Computed values

Formula, Space group, Theory, ΔE_f [eV atom⁻¹]
barium orthovanadate, "C2/m, #12", HSE06, -3.02